r2SCAN+rVV10 gives the band of the C-H stretch of CH bonded to two C and Hf (4 modes per cell) at the reacting site after the step O-H* + Hf(MeCp)2Me(OMe) → O-Hf(MeCp)Me(OMe)* + MeCpH on α-cristobalite SiO₂(101) surface with 4.9 single silanol groups per nm² (in-plane cell area of 1.6 nm²) (remark: the product may have lower forms) an average interatomic distance in the bonds that stretch of 1.082 Å and a Cartesian interatomic force constant along the bond of 33.4 eV/Å².